Simulation summary

## 4H-carborundum in P63mc, (C_i + Ti_Si) complex, 4H polytype, charge +1, spin 1/2, on the quasi-cubic site of Si, about Cs symmetry, nucleus: Si with 4 C at 1.84 to 1.89 Å, 3.26 Å from the atom with the most spin, mean of 2 alike
HSE06 results
remark: this charge is never the stable one; the isotropic part lacks core polarization
weakest principal silicon-29 hyperfine coupling: -7.51 MHz
²⁹Si hyperfine parameter A2 (principal values ordered by magnitude): -7.82 MHz
largest-magnitude principal value of the ²⁹Si hyperfine tensor: -9.87 MHz

## bare wz-ZnO(10-10), recoil ejection of Zn from the surface, kick along the outward normal to the Zn atom, which has 4 Zn-O bonds to the surface and lies 0.84 Å below the highest atom, 1.34 nm² cell at 0 K, one trajectory after a recoil of 14.72 eV
r2SCAN molecular dynamics results
height gained by the zinc atom after 67.01 fs: 3.56 Å
height gained by the zinc atom after 79.61 fs: 4.00 Å
height gained by the zinc atom after 97.02 fs: 4.50 Å
height gained by the zinc atom after 118.01 fs: 5.02 Å
height gained by the zinc atom after 140.33 fs: 5.54 Å
height gained by the zinc atom after 161.32 fs: 6.02 Å

## H2 adsorbed on Ru(10-15) precovered with 2.4 PhEt per nm², 1.69 nm² cell, PhEt: ethylbenzene
r2SCAN+rVV10//rev-vdW-DF2 results
remark: the same calculation in rev-vdW-DF2 missed its lab check on clean surfaces; an adsorbed state may be short-lived; it may split as it lands; the clean surface's cell may differ in width; it binds differently on the clean surface
ΔE_ads relative to the clean surface (positive = weaker adsorption): 0.69 eV

## oxygen interstitial close to the amorphous HfO2/amorphous In2O3 interface, 3.0 Å into the amorphous HfO2 from interface 2, bonded to 3 Hf + 1 O at charge 0, bonded to 3 Hf at charge -2
HSE06 results
remark: one site in one model; shallow levels aren't counted
stable charge state q at EF = EV (amorphous In2O3): 0.00 e
thermodynamically stable charge state for EF at the a-In2O3 CBM: -2 e

## α-cristobalite SiO2(101) surface with 4.9 single silanol groups per nm², gain peak (mostly the antisymmetric C-H stretch of CH3 bonded to N) in the infrared difference spectrum (after less before, reacting groups only, field normal to the surface, 20 cm-1 line width) of the step O-SiMe3* + ZrCp(NMe2)3 → O-Zr(C5H5)(NMe2)2* + SiMe3(NMe2) (earlier: SiMe3(NMe2) binds at O-H and loses NMe2 as HNMe2), 1.6 nm² cell
r2SCAN+rVV10 results
remark: such values missed their lab check in r2SCAN+rVV10; the product may have lower forms
vibrational frequency in the harmonic approximation: 2991 1/cm

## hexagonal hafnium diboride (HfB2) in P6/mmm, Be_Hf
r²SCAN results
Be Bader charge: 1.67 e
Be site moment, m(Be): 0 μ_B
relaxation volume: -3.4 Å³
minimum Be-B distance: 2.07 Å

## Co_i in amorphous Al3O3N, mean over cells' lowest sites
PBEsol on r2SCAN geometries results
remark: not checked against measurements; a learned potential made the glass
transition level ε(2+/3+) measured from the VBM: 0.50 eV
transition level ε(+/2+) measured from the VBM: 0.98 eV
transition level ε(0/+) measured from the VBM: 2.18 eV

## the reaction CoCp2* → Co(cyclo[CCHCHCHCH])(Cp)* + H* on Co/Si-terminated CoSi(100) precovered with 14.1 Si per nm², 1.56 nm² cell
r2SCAN+rVV10//rev-vdW-DF2 results
remark: the same calculation in rev-vdW-DF2 missed its lab check on clean surfaces' barriers; the slab's lower magnetic state isn't used
Ea from the adsorbed reactant: 0.73 eV
energy of the activated complex relative to the reactant in the gas phase: -0.38 eV
coverage-induced shift of the transition-state energy from its clean-surface value, both relative to the gas phase: 0.87 eV